At the DFT-PBEsol level, ordered Ga0.5Al0.5Sb(11-20) surface (R3m) (d_slab = 8.7 Å) shows an electron affinity of 4.13 eV.
According to DFT-PBE, CuPt-ordered GaAs0.5Sb0.5(11-20) surface (R3m) (d_slab = 8.5 Å) has a mean distance to the nearest neighbour of 2.535 Å, a distance between the film's outermost nuclei of 7.264 Å and a shortest distance between two atoms of 2.476 Å.
According to DFT-PBE, FeB-type TiB(001) surface (d_slab = 6.9 Å) has a calculated band gap of 0.00 eV. As measured, bulk TiB (Pnma) has a band gap of 0 eV (a metal, no gap).
At the PET-OMat-S (machine-learned potential) level, chalcopyrite MgSiAs2 (I-42d) shows a formation energy of -0.30 eV/atom.
According to DFT (LDA), a sheet of VSn4S10 (C2/m) (2 layers) (remark: doubtful: the cells may differ in a second way, such as a distortion that only some of them made, so their differences needn't come from the stated change) has a work function of 6.12 eV.
According to PET-OMat-S (machine-learned potential), Al2Ga2PAs2Sb (P2) has a bulk modulus of 61 GPa.
At the DFT (LDA) level, a neutral sulfur vacancy (site 3 of 3) in Mo4S3Se4Te (Pm) (24-atom cell, chemical potentials of the pure elements) (remark: doubtful: it includes the strain energy of another functional's geometry) shows a formation energy of 3.84 eV.
According to RPBE, Ga3AlB2AsSb5 (Cm) (remark: doubtful: it includes the strain energy of another functional's geometry) has an energy of mixing from Ga3Al3AsSb5 and Ga3B3AsSb5 in the P1 structure of 31.32 meV/atom.
At the DFT-PBE level, a (10-10) thin film of GaAs (~10 Å thick, outermost As replaced by Sb) shows an electron affinity of 3.69 eV.
According to DFT-HSE06, a (100) thin film of ScAg2 (thickness: approx. 7 Å) (remark: doubtful: this k-mesh is coarse for a metal) has a work function of 3.74 eV.
According to DFT-PBEsol, Cs substituting for Ba in BaCaTi2O6 (Amm2) (1 in 4) has a substitution energy of 5.42 eV.
At the DFT-PBE level, neutral interstitial tantalum in KTaO3 (Pm-3m) (supercell size: 40 atoms) (remark: doubtful: the moment doesn't fit the electron count, so bands are partly filled on this k-mesh) shows a net spin moment of the cell of 1.963 μB and a largest spin moment on one atom of 0.579 μB.